DFT results

- dissociative electron capture by Mo(OH)2 in the gas phase giving Mo(OH) + OH⁻: B2GP-PLYP-D3(BJ)//ωB97X-D3(BJ) (remark: not checked against measurements) thermochemical threshold at 0 K 2.60 eV
- gas-phase ion-pair formation e⁻ + YMe2(OH) → YMe(OH)⁺ + CH3⁻ + e⁻: CCSD(T)//ωB97X-D3(BJ) (remark: not checked against measurements) thermochemical threshold at 0 K 8.46 eV
- dissociative attachment of a free electron to an isolated LaF molecule producing La and F⁻: r2SCAN-D4//ωB97X-D3(BJ) (remark: not checked against measurements; includes a large, rough spin-orbit shift; an atom's spin-orbit lowering may be too small) thermochemical threshold at 0 K 3.33 eV
- gas-phase dissociative ionization e⁻ + MoCpH(CO)2 → MoCpH(CO) + CO⁺ + 2 e⁻: r2SCAN-D4//ωB97X-D3(BJ) (remark: not checked against measurements; a ground state's spin is unsure) thermochemical threshold at 0 K 16.20 eV
- reaction Ta(SH)5(g) + e⁻ → Ta(SH)4⁺(g) + SH⁻(g) + e⁻: ωB97M-V//ωB97X-D3(BJ) (remark: not checked against measurements) thermochemical threshold at 0 K 7.10 eV
- the gas-phase dissociative ionization e⁻ + AlMe2(NCO) → AlMe(NCO) + CH3⁺ + 2 e⁻: ωB97M-V//ωB97X-D3(BJ) (remark: not checked against measurements) thermochemical threshold at 0 K 13.42 eV
- dissociative electron ionisation of an isolated NFBr2 molecule giving neutral NFBr, Br⁺ and 2 outgoing electrons: ωB97M-V//ωB97X-D3(BJ) (remark: not checked against measurements) thermochemical threshold at 0 K 12.78 eV
- the gas-phase ion-pair formation e⁻ + CoCl2(AsH3) → CoCl2⁻ + AsH3⁺ + e⁻: B2GP-PLYP-D3(BJ)//ωB97X-D3(BJ) (remark: not checked against measurements; spin-contaminated) thermochemical threshold at 0 K 7.52 eV
- dissociative attachment of a free electron to TaI4 (gas phase, products TaI3⁻ and I): ωB97M-V//ωB97X-D3(BJ) (remark: not checked against measurements) thermochemical threshold at 0 K 0.93 eV
- gas-phase dissociative ionization e⁻ + SiH3(nBu) → SiH3 + nBu⁺ (rearranged) + 2 e⁻: r2SCAN-D4//ωB97X-D3(BJ) (remark: not checked against measurements) thermochemical threshold at 0 K 10.37 eV
- the gas-phase dissociative ionization e⁻ + SiMe3(NEt2) → SiMe3 + NEt2⁺ (rearranged) + 2 e⁻: ωB97M-V//ωB97X-D3(BJ) (remark: not checked against measurements) thermochemical threshold at 0 K 9.20 eV
- gas-phase ion-pair formation e⁻ + InMe2(O2CH) → InMe2⁺ + O2CH⁻ + e⁻: ωB97M-V//ωB97X-D3(BJ) (remark: not checked against measurements) thermochemical threshold at 0 K 7.06 eV
- the gas-phase ion-pair formation e⁻ + GaMe(NH2)2 → Ga(NH2)2⁺ + CH3⁻ + e⁻: r2SCAN-D4//ωB97X-D3(BJ) (remark: not checked against measurements) thermochemical threshold at 0 K 9.95 eV
- gas-phase dissociative electron attachment e⁻ + RhCp(PH3) → Rh(PH3)⁻ + Cp: PBE0-D3(BJ)//ωB97X-D3(BJ) (remark: not checked against measurements; a ground state's spin is unsure) thermochemical threshold at 0 K 2.51 eV
- gas-phase dissociative ionization e⁻ + BCl2(acac) → BCl2 + acac⁺ (rearranged) + 2 e⁻, acac: acetylacetonato: PBE0-D3(BJ)//ωB97X-D3(BJ) (remark: not checked against measurements) thermochemical threshold at 0 K 14.01 eV
- gas-phase dissociative ionization e⁻ + CuCp(thf) → Cu(thf) + Cp⁺ + 2 e⁻, thf: tetrahydrofuran: B2GP-PLYP-D3(BJ)//ωB97X-D3(BJ) (remark: not checked against measurements) thermochemical threshold at 0 K 11.41 eV
- dissociative attachment of a free electron to AsCl2Br (gas phase, products AsClBr⁻ and Cl): PBE0-D3(BJ)//ωB97X-D3(BJ) (remark: not checked against measurements; a ground state's spin is unsure) thermochemical threshold at 0 K 1.40 eV
- gas-phase dissociative electron attachment e⁻ + ZnH(OMe) → ZnH + OCH3⁻: r2SCAN-D4//ωB97X-D3(BJ) (remark: not checked against measurements) thermochemical threshold at 0 K 2.10 eV
- the gas-phase dissociative electron attachment e⁻ + GeH → Ge + H⁻: CCSD(T)//ωB97X-D3(BJ) (remark: not checked against measurements; an atom's spin-orbit lowering may be too small) thermochemical threshold at 0 K 2.07 eV
- gas-phase ion-pair formation e⁻ + HfCp2H2 → HfCp2H⁺ + H⁻ + e⁻: ωB97M-V//ωB97X-D3(BJ) (remark: not checked against measurements) thermochemical threshold at 0 K 8.05 eV
- gas-phase dissociative ionization e⁻ + TaCl5(NHMe2) → TaCl5 + HNMe2⁺ + 2 e⁻: ωB97M-V//ωB97X-D3(BJ) (remark: not checked against measurements) thermochemical threshold at 0 K 9.56 eV
- dissociative electron ionisation of an isolated MgClI molecule giving neutral MgI, Cl⁺ and 2 outgoing electrons: PBE0-D3(BJ)//ωB97X-D3(BJ) (remark: not checked against measurements) thermochemical threshold at 0 K 17.54 eV
- the gas-phase dissociative ionization e⁻ + Hf(NMe2)2(OiPr) → Hf(NMe2)(OiPr) + NMe2⁺ + 2 e⁻: B2GP-PLYP-D3(BJ)//ωB97X-D3(BJ) (remark: not checked against measurements; a ground state's spin is unsure; the ion is taken intact, though it has a lower isomer) thermochemical threshold at 0 K 12.56 eV
- dissociative attachment of a free electron to GeHF2Cl (gas phase, products GeF2Cl⁻ and H): PBE0-D3(BJ)//ωB97X-D3(BJ) (remark: not checked against measurements) thermochemical threshold at 0 K -0.35 eV
- gas-phase dissociative electron attachment e⁻ + Rh(C5Me5)(CO)2 → Rh(CO)2⁻ + C5Me5: PBE0-D3(BJ)//ωB97X-D3(BJ) (remark: not checked against measurements) thermochemical threshold at 0 K 1.58 eV
- gas-phase DEA pathway of Sc(OH)2 with Sc(OH)⁻ as the ionic fragment and OH as the neutral fragment: ωB97M-V//ωB97X-D3(BJ) (remark: not checked against measurements) thermochemical threshold at 0 K 4.57 eV
- gas-phase dissociative electron attachment e⁻ + Si(nPr)(OMe)3 → Si(OMe)3⁻ + nPr: r2SCAN-D4//ωB97X-D3(BJ) (remark: not checked against measurements) thermochemical threshold at 0 K 2.40 eV
- the gas-phase dissociative electron attachment e⁻ + GeCl2(NMe2) → GeCl(NMe2) + Cl⁻: r2SCAN-D4//ωB97X-D3(BJ) (remark: not checked against measurements) thermochemical threshold at 0 K -1.37 eV
- gas-phase dissociative electron attachment e⁻ + HfCl3(SMe) → HfCl2(SMe) + Cl⁻: PBE0-D3(BJ)//ωB97X-D3(BJ) (remark: not checked against measurements) thermochemical threshold at 0 K 1.74 eV
- SnH2⁺ (weakly bound adduct) + F + 2e⁻ channel in electron-impact ionization of gas-phase SnH2F: B2GP-PLYP-D3(BJ)//ωB97X-D3(BJ) (remark: not checked against measurements) thermochemical threshold at 0 K 11.45 eV
- gas-phase DEA pathway of P(OH)2 with P(OH)⁻ as the ionic fragment and OH as the neutral fragment: PBE0-D3(BJ)//ωB97X-D3(BJ) (remark: not checked against measurements) thermochemical threshold at 0 K 3.46 eV
- the gas-phase dissociative electron attachment e⁻ + GeMeI2 → GeI2 + CH3⁻: B2GP-PLYP-D3(BJ)//ωB97X-D3(BJ) (remark: not checked against measurements) thermochemical threshold at 0 K 1.44 eV